Computed values

Formula; Symmetry; Theory; Result
C10H8BrN; P2_1/c; r2SCAN+rVV10; "mean Bader charge on carbon atoms 0.02 e; mean Bader charge on hydrogen atoms 0.15 e; mean Bader charge on nitrogen atoms -1.26 e; mean Bader charge on bromine atoms -0.12 e"
Hf2Mn3Co; R-3m; DFT-r2SCAN; "shear modulus 87.3 GPa; elastic modulus 211 GPa; ν 0.21; D_calc 10.5 g/cm³; bulk modulus 120 GPa; elastic anisotropy (universal index) 0.13"
C11H10BrF3N2O3S; P-1; r2SCAN+rVV10; electron effective mass 6.60 m0
C7H4BClF3KO; P21/c; r2SCAN+rVV10; "C 2p electron count per atom (filled states) 2.7; carbon 2p band centre (filled states only, valence band top at zero) -4.75 eV; O 2p electron count per atom (filled states) 4.6; oxygen 2p band centre (filled states only, valence band top at zero) -3.32 eV; Cl 3p electron count per atom (filled states) 5.1; chlorine 3p band centre (filled states only, valence band top at zero) -3.13 eV"